formula & symmetry & case & theory & Seebeck coefficient at 300 K (doping 1e+18 per cm³) [μV/K] & Seebeck coefficient at 300 K (doping 1e+19 per cm³) [μV/K] & Seebeck coefficient at 300 K (doping 1e+20 per cm³) [μV/K] & Seebeck coefficient at 300 K (doping 1e+21 per cm³) [μV/K] \\
\hline
trigonal Ca5Nb4O15 & P-3m1 & electrons in the conduction band & r²SCAN with spin–orbit coupling & -613 & -420 & -257 & -122 \\